DFT results

Within r²SCAN+rVV10 on r²SCAN geometries, one impact of a neutral 25 eV Ar atom on MoS2 in the monolayer limit (incident along the normal, on a line that passes 0.98 Å from S at the top and 1.12 Å from Mo 1.6 Å below the top, slab at 0 K, at the moment of the greatest force on the projectile) (remark: not checked against measurements; one trajectory, not a mean) is found to have an E_pot relative to the resting slab plus the isolated projectile of 10.77 eV.
Within r²SCAN+rVV10 on r²SCAN geometries, one impact of a neutral 5 eV Cl atom on clean Si(100)-p(2×2) with buckled dimers (incident along the normal, on a line that passes 1.79 Å from Si at the top and 0.84 Å from Si 1.4 Å below the top, slab at 0 K, at the moment of the greatest force on the projectile) (remark: not checked against measurements; one trajectory, not a mean) is found to have an E_pot relative to the resting slab plus the isolated projectile of -0.39 eV.
One impact of a neutral 4 eV Xe atom on bare (111) face of Pt (incident angle 45° (0° = normal), undeflected path 1.61 Å from one Pt and 1.20 Å from a second, both in the topmost layer, sample at 0 K, frame with the highest force on the projectile) was studied in RPBE on r²SCAN geometries (remark: not checked against measurements; one trajectory, not a mean), where its E_pot relative to the resting slab plus the isolated projectile equals 1.87 eV.
One impact of a neutral 14 eV Ar atom on graphite (0001) substrate (incident angle 45° (0° = normal), undeflected path 1.42 Å from one C and 0.43 Å from a second, both in the topmost layer, sample at 0 K, frame with the highest force on the projectile) was studied in PBEsol on r²SCAN geometries (remark: not checked against measurements; one trajectory, not a mean), where its E_pot relative to the resting slab plus the isolated projectile equals 3.92 eV.
Within PBEsol on r²SCAN geometries, one impact of a neutral 25 eV O atom on bare Cu(111) (incident along the normal, aimed at a point 0.1 Å from the highest Cu atom, on a line that passes 0.10 Å from Cu at the top and 1.36 Å from Cu 2.1 Å below the top, slab at 0 K, at the moment of the greatest force on the projectile) (remark: not checked against measurements; one trajectory, not a mean) is found to have an E_pot relative to the resting slab plus the isolated projectile of 18.81 eV.
Within r²SCAN, one impact of a neutral 15 eV He atom on bare (100) face of W (incident along the normal, on a line that passes 0.70 Å from W at the top and 1.57 Å from W 1.5 Å below the top, slab at 0 K, at the moment of the greatest force on the projectile) (remark: not checked against measurements; one trajectory, not a mean) is found to have an E_pot relative to the resting slab plus the isolated projectile of 10.08 eV.
One impact of a neutral 5 eV O atom on bare Ru(0001) (incident along the normal, aimed at a point 0.1 Å from the highest Ru atom, on a line that passes 0.10 Å from Ru at the top and 1.48 Å from Ru 2.0 Å below the top, slab at 0 K, at the moment of the greatest force on the projectile) was studied in r²SCAN (remark: not checked against measurements; one trajectory, not a mean), where its E_pot relative to the resting slab plus the isolated projectile equals 4.20 eV.
Within HSE06 on r²SCAN geometries, one impact of a neutral 35 eV Ar atom on clean monoclinic HfO2(-111) surface (incident along the normal, aimed at a point 0.1 Å from the highest Hf atom, on a line that passes 1.69 Å from O at the top and 0.10 Å from Hf 0.9 Å below the top, slab at 0 K, at the moment of the greatest force on the projectile) (remark: not checked against measurements; one trajectory, not a mean) is found to have an E_pot relative to the resting slab plus the isolated projectile of 28.61 eV.